{"compound": "Ga4Mn2O9", "space_group": "C2/c, no. 15", "method": "r2SCAN+U shifted to the HSE06 gap", "direct absorption onset at α = 1 μm⁻¹ [eV]": 2.87, "theoretical excess of the optical onset over the energy gap [eV]": 0.04, "direct absorption onset at α = 10 μm⁻¹ [eV]": 4.23, "linear absorption coefficient (direct transitions, 589 nm) [per μm]": 0.00, "ideal solar cell efficiency for a 0.5 μm thick absorber with direct absorption only [%]": 4.3}
{"compound": "C12H18CdN2O6", "space_group": "C2/c, no. 15", "method": "r2SCAN+rVV10 shifted to the HSE06 gap", "direct absorption onset at α = 1 μm⁻¹ [eV]": 4.05, "theoretical excess of the optical onset over the energy gap [eV]": 0.01, "direct absorption onset at α = 10 μm⁻¹ [eV]": 4.05, "linear absorption coefficient (direct transitions, 589 nm) [per μm]": 0.00, "ideal solar cell efficiency for a 0.5 μm thick absorber with direct absorption only [%]": 0.0}
{"compound": "Sr5O(PO4)3", "space_group": "P63/m", "method": "r2SCAN shifted to the HSE06 gap", "direct absorption onset at α = 1 μm⁻¹ [eV]": 3.36, "theoretical excess of the optical onset over the energy gap [eV]": 0.09, "direct absorption onset at α = 10 μm⁻¹ [eV]": 9.09, "linear absorption coefficient (direct transitions, 589 nm) [per μm]": 0.00, "ideal solar cell efficiency for a 0.5 μm thick absorber with direct absorption only [%]": 1.8}
{"compound": "C14H9CuNO5", "space_group": "P21, no. 4", "method": "r2SCAN+rVV10 shifted to the HSE06 gap", "direct absorption onset at α = 1 μm⁻¹ [eV]": 3.86, "theoretical excess of the optical onset over the energy gap [eV]": 0.03, "direct absorption onset at α = 10 μm⁻¹ [eV]": 4.49, "linear absorption coefficient (direct transitions, 589 nm) [per μm]": 0.00, "ideal solar cell efficiency for a 0.5 μm thick absorber with direct absorption only [%]": 0.1}
{"compound": "BiO7Pr3", "space_group": "Cmcm, no. 63", "method": "r2SCAN shifted to the HSE06 gap", "remark": "4f levels left out", "direct absorption onset at α = 1 μm⁻¹ [eV]": 3.07, "theoretical excess of the optical onset over the energy gap [eV]": 0.47, "direct absorption onset at α = 10 μm⁻¹ [eV]": 3.64, "linear absorption coefficient (direct transitions, 589 nm) [per μm]": 0.00, "ideal solar cell efficiency for a 0.5 μm thick absorber with direct absorption only [%]": 4.1}
{"compound": "BeSe2Zn", "space_group": "Cm, no. 8", "method": "r2SCAN shifted to the HSE06 gap", "direct absorption onset at α = 1 μm⁻¹ [eV]": 3.63, "theoretical excess of the optical onset over the energy gap [eV]": 0.14, "direct absorption onset at α = 10 μm⁻¹ [eV]": 4.32, "linear absorption coefficient (direct transitions, 589 nm) [per μm]": 0.00, "ideal solar cell efficiency for a 0.5 μm thick absorber with direct absorption only [%]": 0.9}
{"compound": "C10H14CdN8O2", "space_group": "P-1, no. 2", "method": "r2SCAN+rVV10 shifted to the HSE06 gap", "direct absorption onset at α = 1 μm⁻¹ [eV]": 6.14, "theoretical excess of the optical onset over the energy gap [eV]": 0.12, "direct absorption onset at α = 10 μm⁻¹ [eV]": 6.24, "linear absorption coefficient (direct transitions, 589 nm) [per μm]": 0.00, "ideal solar cell efficiency for a 0.5 μm thick absorber with direct absorption only [%]": 0.0}
{"compound": "TlNbOCl4", "space_group": "C2", "method": "r2SCAN+rVV10 shifted to the HSE06 gap", "direct absorption onset at α = 1 μm⁻¹ [eV]": 2.98, "theoretical excess of the optical onset over the energy gap [eV]": 0.36, "direct absorption onset at α = 10 μm⁻¹ [eV]": 3.20, "linear absorption coefficient (direct transitions, 589 nm) [per μm]": 0.00, "ideal solar cell efficiency for a 0.5 μm thick absorber with direct absorption only [%]": 4.1}
{"compound": "LiNa2NpO4", "space_group": "P2/m, no. 10", "method": "r2SCAN shifted to the HSE06 gap", "direct absorption onset at α = 1 μm⁻¹ [eV]": 3.37, "theoretical excess of the optical onset over the energy gap [eV]": 0.04, "direct absorption onset at α = 10 μm⁻¹ [eV]": 3.37, "linear absorption coefficient (direct transitions, 589 nm) [per μm]": 0.00, "ideal solar cell efficiency for a 0.5 μm thick absorber with direct absorption only [%]": 1.8}
{"compound": "Li2P2S6", "space_group": "C2/m", "method": "r2SCAN shifted to the HSE06 gap", "direct absorption onset at α = 1 μm⁻¹ [eV]": 3.29, "theoretical excess of the optical onset over the energy gap [eV]": 0.42, "direct absorption onset at α = 10 μm⁻¹ [eV]": 3.45, "linear absorption coefficient (direct transitions, 589 nm) [per μm]": 0.00, "ideal solar cell efficiency for a 0.5 μm thick absorber with direct absorption only [%]": 2.0}
{"compound": "FeO6SbV", "space_group": "P42nm, no. 102", "method": "r2SCAN+U shifted to the HSE06 gap", "direct absorption onset at α = 1 μm⁻¹ [eV]": 3.24, "theoretical excess of the optical onset over the energy gap [eV]": 0.14, "direct absorption onset at α = 10 μm⁻¹ [eV]": 3.73, "linear absorption coefficient (direct transitions, 589 nm) [per μm]": 0.00, "ideal solar cell efficiency for a 0.5 μm thick absorber with direct absorption only [%]": 2.3}
{"compound": "Br12Ca5Pb", "space_group": "C2/m, no. 12", "method": "r2SCAN shifted to the HSE06 gap with spin–orbit coupling", "direct absorption onset at α = 1 μm⁻¹ [eV]": 4.09, "theoretical excess of the optical onset over the energy gap [eV]": 0.00, "direct absorption onset at α = 10 μm⁻¹ [eV]": 4.15, "linear absorption coefficient (direct transitions, 589 nm) [per μm]": 0.00, "ideal solar cell efficiency for a 0.5 μm thick absorber with direct absorption only [%]": 0.0}
{"compound": "AlBF2O3Ra", "space_group": "P-62c, no. 190", "method": "r2SCAN shifted to the HSE06 gap", "direct absorption onset at α = 1 μm⁻¹ [eV]": 8.43, "theoretical excess of the optical onset over the energy gap [eV]": 0.70, "direct absorption onset at α = 10 μm⁻¹ [eV]": 9.30, "linear absorption coefficient (direct transitions, 589 nm) [per μm]": 0.00, "ideal solar cell efficiency for a 0.5 μm thick absorber with direct absorption only [%]": 0.0}
{"compound": "Ba2O5RbTa", "space_group": "Immm, no. 71", "method": "r2SCAN shifted to the HSE06 gap", "direct absorption onset at α = 1 μm⁻¹ [eV]": 5.21, "theoretical excess of the optical onset over the energy gap [eV]": 0.42, "direct absorption onset at α = 10 μm⁻¹ [eV]": 5.45, "linear absorption coefficient (direct transitions, 589 nm) [per μm]": 0.00, "ideal solar cell efficiency for a 0.5 μm thick absorber with direct absorption only [%]": 0.0}
{"compound": "Cu2EuF8Li", "space_group": "I422, no. 97", "method": "r2SCAN shifted to the HSE06 gap", "direct absorption onset at α = 1 μm⁻¹ [eV]": 4.17, "theoretical excess of the optical onset over the energy gap [eV]": 0.01, "direct absorption onset at α = 10 μm⁻¹ [eV]": 4.19, "linear absorption coefficient (direct transitions, 589 nm) [per μm]": 0.00, "ideal solar cell efficiency for a 0.5 μm thick absorber with direct absorption only [%]": 0.0}
{"compound": "Br10N5P5", "space_group": "P-1, no. 2", "method": "r2SCAN+rVV10 shifted to the HSE06 gap", "direct absorption onset at α = 1 μm⁻¹ [eV]": 4.74, "theoretical excess of the optical onset over the energy gap [eV]": 0.15, "direct absorption onset at α = 10 μm⁻¹ [eV]": 5.10, "linear absorption coefficient (direct transitions, 589 nm) [per μm]": 0.00, "ideal solar cell efficiency for a 0.5 μm thick absorber with direct absorption only [%]": 0.0}
{"compound": "CuZnAuF6", "space_group": "C2/c", "method": "r2SCAN shifted to the HSE06 gap", "direct absorption onset at α = 1 μm⁻¹ [eV]": 2.92, "theoretical excess of the optical onset over the energy gap [eV]": 0.01, "direct absorption onset at α = 10 μm⁻¹ [eV]": 2.97, "linear absorption coefficient (direct transitions, 589 nm) [per μm]": 0.00, "ideal solar cell efficiency for a 0.5 μm thick absorber with direct absorption only [%]": 5.3}
{"compound": "CrFe3O24P6V2", "space_group": "P1, no. 1", "method": "r2SCAN+U shifted to the HSE06 gap", "direct absorption onset at α = 1 μm⁻¹ [eV]": 3.25, "theoretical excess of the optical onset over the energy gap [eV]": 0.14, "direct absorption onset at α = 10 μm⁻¹ [eV]": 4.40, "linear absorption coefficient (direct transitions, 589 nm) [per μm]": 0.00, "ideal solar cell efficiency for a 0.5 μm thick absorber with direct absorption only [%]": 1.1}
{"compound": "Ag3(NO3)2(N3)", "space_group": "Cmc21", "method": "r2SCAN shifted to the HSE06 gap", "direct absorption onset at α = 1 μm⁻¹ [eV]": 3.65, "theoretical excess of the optical onset over the energy gap [eV]": 0.08, "direct absorption onset at α = 10 μm⁻¹ [eV]": 4.17, "linear absorption coefficient (direct transitions, 589 nm) [per μm]": 0.00, "ideal solar cell efficiency for a 0.5 μm thick absorber with direct absorption only [%]": 0.8}
{"compound": "Bi6O12Se", "space_group": "R-3, no. 148", "method": "r2SCAN shifted to the HSE06 gap", "direct absorption onset at α = 1 μm⁻¹ [eV]": 3.26, "theoretical excess of the optical onset over the energy gap [eV]": 0.23, "direct absorption onset at α = 10 μm⁻¹ [eV]": 3.44, "linear absorption coefficient (direct transitions, 589 nm) [per μm]": 0.00, "ideal solar cell efficiency for a 0.5 μm thick absorber with direct absorption only [%]": 2.3}
{"compound": "BaCuF5", "space_group": "C2/m, no. 12", "method": "r2SCAN shifted to the HSE06 gap", "direct absorption onset at α = 1 μm⁻¹ [eV]": 3.32, "theoretical excess of the optical onset over the energy gap [eV]": 0.07, "direct absorption onset at α = 10 μm⁻¹ [eV]": 3.96, "linear absorption coefficient (direct transitions, 589 nm) [per μm]": 0.00, "ideal solar cell efficiency for a 0.5 μm thick absorber with direct absorption only [%]": 1.3}
{"compound": "SrGe(PO4)2", "space_group": "C2/m", "method": "r2SCAN shifted to the HSE06 gap", "direct absorption onset at α = 1 μm⁻¹ [eV]": 7.09, "theoretical excess of the optical onset over the energy gap [eV]": 0.63, "direct absorption onset at α = 10 μm⁻¹ [eV]": 7.65, "linear absorption coefficient (direct transitions, 589 nm) [per μm]": 0.00, "ideal solar cell efficiency for a 0.5 μm thick absorber with direct absorption only [%]": 0.0}
{"compound": "O2ScSeY", "space_group": "P21/m, no. 11", "method": "r2SCAN shifted to the HSE06 gap", "direct absorption onset at α = 1 μm⁻¹ [eV]": 3.83, "theoretical excess of the optical onset over the energy gap [eV]": 0.58, "direct absorption onset at α = 10 μm⁻¹ [eV]": 4.34, "linear absorption coefficient (direct transitions, 589 nm) [per μm]": 0.00, "ideal solar cell efficiency for a 0.5 μm thick absorber with direct absorption only [%]": 0.2}
{"compound": "Cl3KTc", "space_group": "C2/c, no. 15", "method": "r2SCAN+rVV10 shifted to the HSE06 gap", "direct absorption onset at α = 1 μm⁻¹ [eV]": 3.35, "theoretical excess of the optical onset over the energy gap [eV]": 0.07, "direct absorption onset at α = 10 μm⁻¹ [eV]": 3.64, "linear absorption coefficient (direct transitions, 589 nm) [per μm]": 0.00, "ideal solar cell efficiency for a 0.5 μm thick absorber with direct absorption only [%]": 2.0}
{"compound": "C3H12B5NO10", "space_group": "P-1, no. 2", "method": "r2SCAN+rVV10 shifted to the HSE06 gap", "direct absorption onset at α = 1 μm⁻¹ [eV]": 8.52, "theoretical excess of the optical onset over the energy gap [eV]": 0.52, "direct absorption onset at α = 10 μm⁻¹ [eV]": 9.19, "linear absorption coefficient (direct transitions, 589 nm) [per μm]": 0.00, "ideal solar cell efficiency for a 0.5 μm thick absorber with direct absorption only [%]": 0.0}
{"compound": "delta-O7Si2Y2", "space_group": "Pnma, no. 62", "method": "r2SCAN shifted to the HSE06 gap", "direct absorption onset at α = 1 μm⁻¹ [eV]": 7.62, "theoretical excess of the optical onset over the energy gap [eV]": 0.59, "direct absorption onset at α = 10 μm⁻¹ [eV]": 8.03, "linear absorption coefficient (direct transitions, 589 nm) [per μm]": 0.00, "ideal solar cell efficiency for a 0.5 μm thick absorber with direct absorption only [%]": 0.0}
{"compound": "C14H38N8NiO12", "space_group": "P-1", "method": "r2SCAN+rVV10 shifted to the HSE06 gap", "direct absorption onset at α = 1 μm⁻¹ [eV]": 3.93, "theoretical excess of the optical onset over the energy gap [eV]": 0.94, "direct absorption onset at α = 10 μm⁻¹ [eV]": 4.16, "linear absorption coefficient (direct transitions, 589 nm) [per μm]": 0.00, "ideal solar cell efficiency for a 0.5 μm thick absorber with direct absorption only [%]": 0.8}
{"compound": "FeNaO8Se2", "space_group": "C2/m, no. 12", "method": "r2SCAN+U shifted to the HSE06 gap", "direct absorption onset at α = 1 μm⁻¹ [eV]": 3.89, "theoretical excess of the optical onset over the energy gap [eV]": 0.26, "direct absorption onset at α = 10 μm⁻¹ [eV]": 4.22, "linear absorption coefficient (direct transitions, 589 nm) [per μm]": 0.00, "ideal solar cell efficiency for a 0.5 μm thick absorber with direct absorption only [%]": 0.2}
{"compound": "C6HCl6N", "space_group": "Pbcm, no. 57", "method": "r2SCAN+rVV10 shifted to the HSE06 gap", "direct absorption onset at α = 1 μm⁻¹ [eV]": 4.43, "theoretical excess of the optical onset over the energy gap [eV]": 0.10, "direct absorption onset at α = 10 μm⁻¹ [eV]": 4.49, "linear absorption coefficient (direct transitions, 589 nm) [per μm]": 0.00, "ideal solar cell efficiency for a 0.5 μm thick absorber with direct absorption only [%]": 0.0}
{"compound": "MgV4O10·4H2O", "space_group": "P-1, no. 2", "method": "r2SCAN+U shifted to the HSE06 gap", "direct absorption onset at α = 1 μm⁻¹ [eV]": 3.33, "theoretical excess of the optical onset over the energy gap [eV]": 0.15, "direct absorption onset at α = 10 μm⁻¹ [eV]": 3.49, "linear absorption coefficient (direct transitions, 589 nm) [per μm]": 0.00, "ideal solar cell efficiency for a 0.5 μm thick absorber with direct absorption only [%]": 1.9}
{"compound": "As2CaF12", "space_group": "P-4m2, no. 115", "method": "r2SCAN+rVV10 shifted to the HSE06 gap", "direct absorption onset at α = 1 μm⁻¹ [eV]": 8.75, "theoretical excess of the optical onset over the energy gap [eV]": 0.75, "direct absorption onset at α = 10 μm⁻¹ [eV]": 9.01, "linear absorption coefficient (direct transitions, 589 nm) [per μm]": 0.00, "ideal solar cell efficiency for a 0.5 μm thick absorber with direct absorption only [%]": 0.0}
{"compound": "Ca6N3ICl2", "space_group": "P-3m1", "method": "r2SCAN shifted to the HSE06 gap", "direct absorption onset at α = 1 μm⁻¹ [eV]": 3.54, "theoretical excess of the optical onset over the energy gap [eV]": 0.22, "direct absorption onset at α = 10 μm⁻¹ [eV]": 3.97, "linear absorption coefficient (direct transitions, 589 nm) [per μm]": 0.00, "ideal solar cell efficiency for a 0.5 μm thick absorber with direct absorption only [%]": 1.0}